Calculated properties

Crystal & Case & Method & Remark & Principal ¹³C hyperfine value (smallest in size) [MHz] & Principal ¹³C hyperfine value (middle in size) [MHz] & Principal ¹³C hyperfine value (largest in size) [MHz] & Core-polarization part of the isotropic ¹³C hyperfine coupling [MHz] \\
\hline
4H-CSi & carbon interstitial next to a carbon interstitial, 4H polytype, charge +1, spin 1/2, about Cs symmetry, nucleus: C with 2 C at 1.32 to 1.39 Å and 1 Si at 1.78 Å, part of the defect and with the most spin & HSE06 hybrid DFT & - & -17.6 & -17.7 & 61.9 & -31.4 \\
diamond (C) & monovacancy next to a monovacancy, charge 0, spin 1, about C2 symmetry, nucleus: C with 4 C at 1.54 to 1.57 Å, 3.86 Å from the atom with the most spin, mean of 2 alike & HSE06 hybrid DFT & the ground state is unsure; may be spin-contaminated & 10.5 & 10.7 & 16.5 & -1.73 \\